DFT results

ZrMnPt2 (I4/mmm) by PET-OMat-S (machine-learned potential) → frequency of the lowest Γ-point optical mode (negative values denote imaginary frequencies) 99.24 cm⁻¹
Pt7Ni4 (P-1) by SevenNet-0 (machine-learned potential) → frequency of the lowest Γ-point optical mode (negative values denote imaginary frequencies) 49.71 cm⁻¹
HfTiMnRh (P4mm) by DFT-PBEsol → frequency of the lowest Γ-point optical mode (negative values denote imaginary frequencies) 112.8 cm⁻¹
Cs2NiBr5 (I4mm) by DFT-PBEsol → frequency of the lowest Γ-point optical mode (negative values denote imaginary frequencies) 31.66 cm⁻¹
Ba4BiI5 (Immm) by MACE-MPA-0 (machine-learned potential) → frequency of the lowest Γ-point optical mode (negative values denote imaginary frequencies) 19.28 cm⁻¹
ZrPtSSe3 (Pm) by rVV10 → frequency of the lowest Γ-point optical mode (negative values denote imaginary frequencies) 75.20 cm⁻¹
LaRu2AlO6 (Pmn21) by DFT-PBEsol → frequency of the lowest Γ-point optical mode (negative values denote imaginary frequencies) 100.8 cm⁻¹
ScZrTi2P2 (I4mm) by DFT-PBEsol → frequency of the lowest Γ-point optical mode (negative values denote imaginary frequencies) 167.9 cm⁻¹
TiCoNi2Al2 (Cmmm) by DFT-PBEsol → frequency of the lowest Γ-point optical mode (negative values denote imaginary frequencies) 92.57 cm⁻¹
Ag5Al2 (R-3m) by MACE-MPA-0 (machine-learned potential) → frequency of the lowest Γ-point optical mode (negative values denote imaginary frequencies) 33.19 cm⁻¹
Pb4Cd2Se5Te (P-3m1) by PET-OMAD-S (machine-learned potential) → frequency of the lowest Γ-point optical mode (negative values denote imaginary frequencies) 25.42 cm⁻¹
CaZnAsH (R-3m) by PET-OMat-S (machine-learned potential) → frequency of the lowest Γ-point optical mode (negative values denote imaginary frequencies) 72.06 cm⁻¹
Ta4WMn5 (P4/mmm) by DFT-PBEsol → frequency of the lowest Γ-point optical mode (negative values denote imaginary frequencies) 54.56 cm⁻¹
ordered ZnS0.25Te0.75 (I-42m) by PET-MAD-S 1.6 (machine-learned potential) → frequency of the lowest Γ-point optical mode (negative values denote imaginary frequencies) 65.54 cm⁻¹
Pt4PdNi5 (P4/mmm) by DFT-PBEsol → frequency of the lowest Γ-point optical mode (negative values denote imaginary frequencies) 49.26 cm⁻¹
Zr2InN (Cmcm) by DFT-PBEsol → frequency of the lowest Γ-point optical mode (negative values denote imaginary frequencies) 53.92 cm⁻¹
Co2Pd2Ni3 (R3m) by MACE-MPA-0 (machine-learned potential) → frequency of the lowest Γ-point optical mode (negative values denote imaginary frequencies) 53.13 cm⁻¹
Y5SnSe4 (I4/m) by SevenNet-0 (machine-learned potential) → frequency of the lowest Γ-point optical mode (negative values denote imaginary frequencies) 15.11 cm⁻¹
Mn2Fe5Co (R3m) by PET-OMat-S (machine-learned potential) → frequency of the lowest Γ-point optical mode (negative values denote imaginary frequencies) 58.01 cm⁻¹
Ta6Ru5Rh (C2/m) by PET-OMAD-S (machine-learned potential) → frequency of the lowest Γ-point optical mode (negative values denote imaginary frequencies) -46.88 cm⁻¹
Ti3In2Se6 (C2/m) by DFT-PBEsol → frequency of the lowest Γ-point optical mode (negative values denote imaginary frequencies) 46.88 cm⁻¹